Calculated properties

Compound, Symmetry, System, Method, Density of states N(E) averaged over approximately E_F ± 0.4 eV [states/eV per atom], Spin polarization near E_F [%], net spin magnetic moment per cell [μB], max. atomic spin moment m_s [μB]
Fe4ZnMnO8, "F-43m, cubic", "neutral iron vacancy defect, supercell size: 28 atoms", r2SCAN meta-GGA, 0.242, 92.08, 42, 4.072